{"compound": "diamond-cubic germanium", "system": "interstitial C atom, at the measured lattice, charge +1, spin 1/2, about C2v symmetry, nucleus: Ge with 4 Ge at 2.43 to 2.45 Å, 7.04 Å from the atom with the most spin, mean of 4 alike", "method": "PBEsol on HSE06 geometries", "remark": "the isotropic part lacks core polarization", "isotropic ⁷³Ge hyperfine constant [MHz]": -1.66, "⁷³Ge axial hyperfine parameter b (defined by A∥ = a + 2b) [MHz]": -0.16}
{"compound": "rutile germanium(IV) oxide", "system": "Ru dopant on a Ge site, charge 0, spin 1, about D2h symmetry, nucleus: Ge with 6 O at 1.86 to 1.91 Å, 3.46 Å from the atom with the most spin, mean of 4 alike", "method": "r²SCAN on HSE06 geometries", "remark": "the isotropic part lacks core polarization", "isotropic ⁷³Ge hyperfine constant [MHz]": -1.50, "⁷³Ge axial hyperfine parameter b (defined by A∥ = a + 2b) [MHz]": -0.16}